First-principles data

Q: What does HSE06 on r2SCAN+rVV10 geometries give for brookite TiO2 with 2 Mg for Ti and 2 O vacancies in 8 formula units (most stable arrangement identified, P21 cell fully relaxed at 0 GPa) (remark: not checked against measurements; the brookite cell is partly reconstructed; the brookite cell's phonons weren't tested)?
A: The calculated VBM–CBM gap is 4.51 eV.

Q: What does PBEsol on r2SCAN geometries give for interstitially incorporated Co in amorphous TiO2 (+2 charge state, average over supercells) (remark: not checked against measurements; a learned potential made the glass; a saddle is unconfirmed)?
A: The Em for migration 10 Å away from the lowest-energy site is 1.64 eV.

Q: What does LAK on r2SCAN geometries give for an H atom (neighbours Ga at 1.57 Å (which has 3 O), In at 2.17 Å (4 O); nearest O at 2.62 and 2.69 Å; H at 2.27 Å) at an O vacancy holding two H (charge 0; as two H on metals; the missing O was bonded to 2 In and 1 Ga; nearest metals Ga at 1.9 Å, In at 2.3 Å, In at 2.3 Å, In at 3.5 Å and Zn at 4.0 Å) in a-InGaZnO4 (low density, 4.75 g/cc) (remark: such values missed their lab check, which had only other elements; a learned potential made the glass)?
A: The quadrupolar coupling C_Q(²H) is 0.077 MHz and the quadrupolar asymmetry is 0.27.

Task: estimate the PBEsol result for interstitial Na in BN (F-43m) (in the lowest form on its migration path) (remark: not checked against measurements).
Answer: isotropic elastic dipole in charge state +1 with the Fermi level at the VBM (positive for lattice expansion) 32.1 eV